Computed values

| Crystal | Symmetry | Case | Method | Remark | Result |
|---|---|---|---|---|---|
| amorphous indium gallium zinc oxide with an atomic ratio of In:Ga:Zn = 1:3:2 | - | O atom (of a hydroxyl; neighbours Zn at 2.05 Å (which has 4 O), Zn at 2.15 Å (4 O), In at 2.30 Å (5 O); H at 0.970 Å; 0.97 Å from the defect) at interstitial H (charge -1; as a hydroxyl; nearest metals Zn at 2.6 Å, Zn at 2.7 Å, Ga at 2.7 Å, In at 2.8 Å and Ga at 2.9 Å) | HSE06 on r²SCAN geometries | such values missed their lab check; a learned potential made the glass; metals trap two of the electrons, and in HSE06 such forms are almost never as stable as charge +1 | electric quadrupole coupling constant C_Q of the O-17 nucleus -5.27 MHz; η_Q 0.47 |
| AlP | F-43m | Zn interstitial at the Al-core 30° Shockley partial dislocation, Burgers vector 1/6⟨112⟩, line along ⟨110⟩, glide plane (111), core structure: glide set, with its core atoms paired along the line, one defect per 15.5 Å of line | HSE06 on r²SCAN geometries | the same calculation in r2SCAN missed its lab check in Si | dislocation binding energy of the defect with charge 0, positive if attractive 1.29 eV |
| α-Al2O3 | - | pair made of a C atom occupying an Al lattice site and a Cl atom occupying an O lattice site, charge +1, C1 symmetry, local vibrational mode: the 3rd highest of 3 | RPBE at r²SCAN's lattice | its lab check passed, but had no case like this; may lie within the host's longitudinal optical band | harmonic frequency ω 886 cm^-1 |
| β-Ga2O3 | C2/m | pair made of a Fe atom occupying a Ga lattice site and a Li atom occupying a Ga lattice site, charge 0, spin 5/2, on the Ga site with 4 O at a mean 1.84 Å and the Ga site with 6 O at a mean 2.00 Å, about C1 symmetry, nucleus: O with 1 Li at 2.00 Å and 2 Ga at 2.01 to 2.02 Å, 4.3 Å from the atom with the most spin | r²SCAN on HSE06 geometries | in a test radical the isotropic part was over 25% off the all-electron value | isotropic hyperfine interaction with the oxygen-17 nucleus -19.9 MHz; ¹⁷O dipolar hyperfine coupling T (A∥ = a_iso + 2T) -25.1 MHz |
| dissociation of adsorbed CH3CHCH2 into CH3CHCH* and H* on Al-terminated NiAl(100) | - | - | RPBE//rev-vdW-DF2 | - | E_a from the adsorbed reactant 1.29 eV; transition-state level on the energy profile, with the gas-phase reactant as zero 0.30 eV |
| otherwise H-terminated Si(110) | - | reaction F* + H* → HF(g) (recombinative desorption) at two top atoms that face each other across a trough (Si-F and Ge-H), surface supercell of 1.25 nm² | HSE06-D3(BJ)//r²SCAN+rVV10 with a ωB97M-V cluster correction | not checked against measurements | energy of reaction to the adsorbed products (desorption not included) 2.88 eV |
| Al3Ni2 | P-3m1 | Ar diffusing interstitially | DFT (r2SCAN) | not checked against measurements; reaching this path from the most stable site may cost more | energy barrier to diffusion parallel to the (001) plane uncorrected for zero-point vibrations 1.17 eV; (001) in-plane migration barrier with zero-point correction 1.16 eV |
| monoclinic HfO2 | P21/c | pair made of a F atom occupying an O lattice site and a Ti atom occupying a Hf lattice site, O sublattice position coordinated by 3 Hf atoms, mean separation 2.08 Å, total spin magnetization 1 μB (charge state 0), 2 μB (charge state -1) | DD-r²SCAN | the host also self-traps holes; such values missed their lab check | spectral width of the emission at T = 0 K (h⁺ capture, initial q = -1) 0.59 eV |